First-principles data

| compound | space group | functional | net magnetic moment [μB/atom] |
|---|---|---|---|
| Cs2LiTaO4 | Fddd | r2SCANh | 0.0 |